Calculated properties

K3Cu3P2 in No. 166 (temperature: 300) was studied in Boltzmann equation in r²SCAN+rVV10, where its mean lattice thermal conductivity at 300 K by the Boltzmann equation in r2SCAN equals 1.38 W/(m K).

LaAuO3 in No. 62 (temperature: 300) was studied in Boltzmann equation in r²SCAN, where its mean lattice thermal conductivity at 300 K by the Boltzmann equation in r2SCAN equals 4.13 W/(m K).

Within Boltzmann equation in r²SCAN+rVV10, LaYO2I2 in No. 99 (temperature: 300) is found to have a mean lattice thermal conductivity at 300 K by the Boltzmann equation in r2SCAN of 4.36 W/(m K).

Within Boltzmann equation in r²SCAN, Rb3Ag3P2 in No. 166 (temperature: 300) is found to have a mean lattice thermal conductivity at 300 K by the Boltzmann equation in r2SCAN of 0.75 W/(m K), a lattice thermal conductivity in its worst direction at 300 K by the Boltzmann equation in r2SCAN of 0.72 W/(m K) and a ratio of the best direction's lattice thermal conductivity to the worst's at 300 K by the Boltzmann equation in r2SCAN of 1.06.